DFT-LDA run on ScCu4Cd in F-43m, -2.4% biaxial strain in the (110) plane finished: electronic DOS in a window of about ±0.2 eV centered on the Fermi energy = 0.493 states/eV per atom, strain energy E_s = 14.69 meV per atom, average in-plane normal stress (+ tensile, − compressive) = -7.496 GPa
PET-OMat-S (machine-learned potential) run on Ru3IrGeSi3 in R3 finished: frequency of the lowest Γ-point optical mode (negative values denote imaginary frequencies) = 103.5 1/cm
hybrid DFT (HSE06) run on Sr2CdPbTe4 in P2/m finished: theoretical minimum direct band gap = 1.846 eV
WC run on Ti2PtN in R-3m finished: electronic DOS in a window of about ±0.2 eV centered on the Fermi energy = 0.589 states/eV per atom, Fermi velocity averaged over the Fermi surface = 3.390 10⁵ m/s